When a-Si0.52Al0.31B0.17O0.67N0.726 is calculated with r2SCAN+rVV10 (remark: a learned potential made the glass), the mass per unit volume is 2.802 g/cm^3, the Young's modulus of elasticity is 162 GPa, the average number of nearest neighbors per cation is 3.93, the mean bond length is 1.717 Å and the formation energy relative to the pure elements is -1.92 eV per atom. We ran r2SCAN+rVV10 on a-Ge25Se60Te15 (remark: a learned potential made the glass) and found that its mass per unit volume is 4.400 g/cm^3, its Young's modulus of elasticity is 14.6 GPa, its average atomic coordination is 2.52, its mean bond length is 2.431 Å and its formation energy relative to the pure elements is -0.124 eV per atom. We ran a learned potential on amorphous 94SiO2-6TiO2 (mol%) and found that its density (d) is 2.211 g/cm^3, its number density of atoms is 65.20 atoms/nm³ and its coordination number averaged over all cations is 4.006. When a-Si0.79Al0.13Sr0.08O0.571N0.856 is calculated with r2SCAN+rVV10 (remark: a learned potential made the glass), the mass per unit volume is 3.038 g/cm^3, the Young's modulus of elasticity is 164 GPa, the average number of nearest neighbors per cation is 4.24, the mean bond length is 1.846 Å and the formation energy relative to the pure elements is -1.83 eV per atom. We ran r2SCAN+rVV10 on amorphous Ta58Bi34Si8 oxide (remark: a learned potential made the glass) and found that its mass per unit volume is 7.655 g/cm^3, its Young's modulus of elasticity is 73.4 GPa, its average number of nearest neighbors per cation is 5.52, its mean bond length is 2.067 Å and its formation energy relative to the pure elements is -2.59 eV per atom. We ran DFT (r2SCAN) on amorphous Co36Fe36B20Ta8 (remark: a learned potential made the glass) and found that its mass per unit volume is 8.998 g/cm^3, its average atomic coordination is 12.1, its mean bond length is 2.475 Å and its formation energy relative to the pure elements is -0.00605 eV per atom. When amorphous 76.5SiO2-18.5Al2O3-4.9Y2O3 (mol%) is calculated with r2SCAN+rVV10 (remark: a learned potential made the glass), the mass per unit volume is 2.728 g/cm^3, the Young's modulus of elasticity is 83.1 GPa, the average number of nearest neighbors per cation is 4.25, the mean bond length is 1.752 Å and the formation energy relative to the pure elements is -3.09 eV per atom. When Ti70Ca24W6 metallic glass is calculated with DFT (r2SCAN) (remark: a learned potential made the glass), the mass per unit volume is 3.945 g/cm^3, the average atomic coordination is 11.9, the mean bond length is 3.116 Å and the formation energy relative to the pure elements is 0.270 eV per atom. When a-Ge12Se50Te38 is calculated with r2SCAN+rVV10 (remark: a learned potential made the glass), the mass per unit volume is 4.885 g/cm^3, the Young's modulus of elasticity is 16.1 GPa, the average atomic coordination is 2.33, the mean bond length is 2.542 Å and the formation energy relative to the pure elements is -0.00407 eV per atom. We ran r2SCAN+rVV10 on amorphous 62ZrO2-38TiO2 (mol%) (remark: a learned potential made the glass) and found that its mass per unit volume is 4.978 g/cm^3, its Young's modulus of elasticity is 139 GPa, its average number of nearest neighbors per cation is 6.31, its mean bond length is 2.072 Å and its formation energy relative to the pure elements is -3.53 eV per atom. We ran r2SCAN+rVV10 on a-Si48As22Se30 (remark: a learned potential made the glass) and found that its mass per unit volume is 3.524 g/cm^3, its Young's modulus of elasticity is 44.1 GPa, its average atomic coordination is 3.17, its mean bond length is 2.357 Å and its formation energy relative to the pure elements is -0.107 eV per atom. When amorphous Zn73W20Si7 oxide is calculated with r2SCAN+rVV10 (remark: a learned potential made the glass), the mass per unit volume is 5.760 g/cm^3, the Young's modulus of elasticity is 68.1 GPa, the average number of nearest neighbors per cation is 4.44, the mean bond length is 1.930 Å and the formation energy relative to the pure elements is -1.91 eV per atom. We ran DFT (r2SCAN) on B40Mo27W23Co10 metallic glass (remark: a learned potential made the glass) and found that its mass per unit volume is 11.45 g/cm^3, its average atomic coordination is 11.3, its mean bond length is 2.522 Å and its formation energy relative to the pure elements is -0.0410 eV per atom. We ran r2SCAN+rVV10 on amorphous 84.4SiO2-15.6B2O3 (mol%) (remark: a learned potential made the glass) and found that its mass per unit volume is 2.086 g/cm^3, its Young's modulus of elasticity is 47.4 GPa, its average number of nearest neighbors per cation is 3.72, its mean bond length is 1.565 Å and its formation energy relative to the pure elements is -2.85 eV per atom. When a-Zr0.95La0.05O1.436N0.359 is calculated with r2SCAN+rVV10 (remark: a learned potential made the glass), the mass per unit volume is 5.548 g/cm^3, the Young's modulus of elasticity is 136 GPa, the average number of nearest neighbors per cation is 6.29, the mean bond length is 2.163 Å and the formation energy relative to the pure elements is -3.23 eV per atom. We ran r2SCAN+rVV10 on amorphous Si65Ba35 oxynitride with 50% N (remark: a learned potential made the glass) and found that its mass per unit volume is 3.981 g/cm^3, its Young's modulus of elasticity is 80.7 GPa, its average number of nearest neighbors per cation is 5.11, its mean bond length is 2.263 Å and its formation energy relative to the pure elements is -2.13 eV per atom.